Calculated properties

r2SCAN run on Zr2MgTi5Ru4 in I4mm, close pair finished: lattice constant a = 6.191 Å, lattice constant c = 20.61 Å, shortest distance between the two Mg atoms = 3.023 Å